DFT results

1. single Cd atom on freestanding GaS monolayer with one S vacancy in the top S layer, adatom arriving from the upper side, at its relaxed position: r2SCAN+rVV10 Bader charge of Cd 0.04 e, Hirshfeld moment of Cd 0.00 μB, net spin moment 0.0 μB, shortest Cd-Ga distance 3.81 Å
2. 4H-SiC (P63mc, hexagonal), Mg_Si-B_Si associate, 4H polytype, charge +1, spin 1, on the quasi-cubic site of Si and the quasi-cubic site of Si, about C1 symmetry, nucleus: B with 4 C at 1.62 to 1.82 Å, part of the defect, 3.62 Å from the atom with the most spin: HSE06 (remark: in a test radical the isotropic part was over 25% off the all-electron value) isotropic ¹¹B hyperfine coupling a -0.63 MHz, axial ¹¹B hyperfine coupling b (A∥ = a + 2b) 0.15 MHz
3. GaAl3P4 (P-43m, cubic), H_P, ordered alloy: DD-RSH-CAM (remark: a charge may not be stable) lowest stable charge -2 e
4. C interstitial near the amorphous Al2O3/amorphous InGaZn4O7 interface, 3.5 Å into the amorphous InGaZn4O7 from interface 2, bonded to 3 O at charge +4, bonded to 1 In + 2 O at charge +2: HSE06 (remark: one site in one model; one charge is only metastable; the glass itself may hold the carrier; includes a wider rearrangement of the stack; not converged with the cell's size; this method missed its lab check; includes rebonding) vertical level above valence band of amorphous InGaZn4O7 (charge +3 to +4) 0.17 eV, relaxation energy after the vertical transition (charge +3 to +4) 2.95 eV, mass-weighted displacement ΔQ between the charge states (+4/+3) 10.4 amu^½ Å